Simulation summary

substitutional zinc (Zn_Hf) near the interface in an amorphous HfO₂-on-InGa₃Zn₂O₈ stack, both layers amorphous, 1.0 Å into the amorphous HfO2 from interface 1, at a site bonded to 5 O by HSE06 hybrid DFT (remark: one site in one model; involves a charge at which the stack's own anions bond to each other; not converged with the cell's size; this method missed its lab check) -> Hubbard U of the defect level, U_eff, with q = -1 as the middle charge state -1.13 eV